DFT-HSE06 run on Ag2S in P4212 finished: calculated band gap = 0.50 eV [lab value: Ag2S (α): band gap 0.9 eV (bulk, approximate)]
DFT-HSE06 run on tetragonal strontium cyanamide in I4/mcm, #140 finished: calculated band gap = 4.27 eV
DFT-HSE06 run on orthorhombic chromium sulfide chloride in Pmmn, #59 finished: calculated band gap = 1.88 eV
DFT-r2SCAN run on orthorhombic CaLa3Bi2 in Immm, #71 finished: calculated band gap = 0.00 eV
DFT-HSE06 run on Ra3Pr2O6 in R3 (remark: 4f levels left out) finished: calculated band gap = 3.75 eV
DFT-HSE06 run on La2Mg3Sb4 in P-3m1 finished: calculated band gap = 0.65 eV
DFT-PBE run on cubic Nb3Pd4Sb4 in P-43m, #215 finished: calculated band gap = 0.00 eV
rev-vdW-DF2 run on triclinic Pd3S4Cl2 in P-1, #2 finished: calculated band gap = 0.47 eV
r2SCAN+rVV10 run on CaNi2AlO6 in C2 finished: calculated band gap = 0.47 eV
HSEsol run on tetragonal Ba2HgWO6 in I4/m, #87 finished: calculated band gap = 3.45 eV
r2SCANh run on Cr2VO6 in Pna21 finished: calculated band gap = 0.56 eV
DFT-r2SCAN run on monoclinic Cr7Ni2Sb8 in Cm, #8 finished: calculated band gap = 0.00 eV
DFT-HSE06 run on rhombohedral Tl2SrCr2O8 in R-3m, #166 finished: calculated band gap = 3.52 eV
DFT-r2SCAN run on cubic Sc3Cu3Sb4 in I-43d, #220 finished: calculated band gap = 0.35 eV
r2SCAN+U run on Co3(C2O4)(SeO3)2 in C2/m finished: calculated band gap = 2.79 eV
DFT-HSE06 run on triclinic LiLu2SbO6 in P1, #1 finished: calculated band gap = 5.25 eV